DFT results

| Formula | Symmetry | Functional | net magnetization [Bohr magnetons per atom] |
|---|---|---|---|
| tetragonal RbKNpO4 | I4mm, no. 107 | r²SCAN+U | 0.00 |
| tetragonal Sc3FeZn2 | P4/mmm, no. 123 | r²SCAN | 0.14 |
| CrAsTe | P213 | r²SCAN | 1.00 |
| C24H32N6NiO12 | P-1 | r²SCAN+rVV10 | 0.03 |
| tetragonal Sc12ZrAl3 | P4/mmm, no. 123 | r²SCAN | 0.14 |
| monoclinic Mn2PtSe6 | C2/m, no. 12 | r²SCAN+rVV10 | 0.00 |
| tetragonal CaY2 | I4/mmm, no. 139 | r²SCAN | 0.23 |
| tetragonal Rb2InCrI6 | I4/m, no. 87 | r²SCAN+U+rVV10 | 0.00 |